{"formula": "In-Ga-Zn oxide (amorphous, 1:4:1 metal atomic ratio)", "case": "O atom (bonded to 3 Ga and 1 Zn; 2.97 Å from the defect) at an O vacancy holding one H (charge -1; as H on metal; the missing O was bonded to 1 In, 2 Ga and 1 Zn; nearest metals Zn at 2.1 Å, In at 2.2 Å, Ga at 2.2 Å, Ga at 2.8 Å and Zn at 3.1 Å)", "xc": "HSE06 on r²SCAN geometries", "remark": "such values missed their lab check; a learned potential made the glass; it may ionize in a larger cell; metals trap two of the electrons, and in HSE06 such forms are almost never as stable as charge +1", "quadrupole coupling C_Q of ¹⁷O [MHz]": -3.61}
{"formula": "amorphous In-Ga-Zn oxide (In:Ga:Zn = 3:2:1)", "case": "O atom (bonded to 1 In and 2 Ga; 3.91 Å from the defect) at an O vacancy (charge +2; the missing O was bonded to 2 In, 1 Ga and 1 Zn; nearest metals Ga at 2.0 Å, In at 2.1 Å, Zn at 2.2 Å, In at 2.2 Å and In at 3.4 Å)", "xc": "r2SCAN meta-GGA", "remark": "such values missed their lab check; a learned potential made the glass", "quadrupole coupling C_Q of ¹⁷O [MHz]": 4.19, "field-gradient asymmetry η": 0.74}
{"formula": "indium gallium oxide (amorphous, 3 In per 1 Ga)", "case": "O atom (bonded to 4 In; 2.60 Å from the defect) at an O vacancy (charge 0; the missing O was bonded to 4 In; nearest metals In at 1.8 Å, In at 2.0 Å, In at 2.4 Å, In at 2.6 Å and In at 3.3 Å)", "xc": "HSE06 on r²SCAN geometries", "remark": "such values missed their lab check; a learned potential made the glass; it may ionize in a larger cell", "quadrupole coupling C_Q of ¹⁷O [MHz]": -2.25}
{"formula": "gallium zinc oxide (amorphous, 1 Ga per 5 Zn)", "case": "O atom (bonded to 1 Ga and 2 Zn; 3.31 Å from the defect) at an O vacancy holding one H (charge -1; as H on metal; the missing O was bonded to 4 Zn; nearest metals Zn at 1.6 Å, Zn at 1.7 Å, Zn at 1.7 Å, Zn at 2.2 Å and Zn at 3.5 Å)", "xc": "LAK on r²SCAN geometries", "remark": "such values missed their lab check; a learned potential made the glass; metals trap two of the electrons, and in HSE06 such forms are almost never as stable as charge +1", "quadrupole coupling C_Q of ¹⁷O [MHz]": 3.72}